First-principles data

| Formula | Space group | System | Functional | Remark | Result |
|---|---|---|---|---|---|
| ZrVTe$_4$ | P2/m | - | HSE06+D3(BJ) | - | spin polarisation near the Fermi level 31.21 %; largest spin moment on one atom 1.950 μB |
| IrCo2Ga | F-43m | (110) surface, 4.1 Å film | vdW-DF | doubtful | spin polarisation near the Fermi level -62.68 % |
| PdNi$_7$ | Fm-3m | substitutional Au impurity at the Pd site (Au$_{Pd}$), 1 out of 4 | PBEsol | doubtful: the average over energy may be far from the value at the Fermi level itself, and can even change the other way | spin polarisation near the Fermi level -63.25 % |
| Zr$_3$VTe$_8$ | R-3m | two-dimensional (2D) nanosheet, layer count 1 | r2SCAN | doubtful: the cells may be in different spin or electronic states, so their differences needn't come from the stated change | spin polarisation near the Fermi level 64.67 %; largest spin moment on one atom 1.984 μB |
| CoNi3Al3 | Imm2 | (100) surface, 6.6 Å film | r2SCAN | - | spin polarisation near the Fermi level -33.02 %; largest spin moment on one atom 1.886 μB |
| CoNi4Cu3 | P2/m | neutral Cu vacancy (next to 2 Co, 3 Cu and 7 Ni), 32-atom cell | HSE06 | doubtful: the cells may be in different spin or electronic states, so their differences needn't come from the stated change | spin polarisation near the Fermi level -6.23 %; net spin moment of the cell 20.71 μB |
| MnFe2Co | Pmm2 | (110) surface, 10.2 Å film | r2SCAN | doubtful | spin polarisation near the Fermi level -42.34 % |
| Ni$_2$As | Fm-3m | substitutional Fe impurity at the Ni site (Fe$_{Ni}$), 1 out of 16 | PBEsol | doubtful | spin polarisation near the Fermi level 2.24 %; net spin moment of the cell 1.528 μB |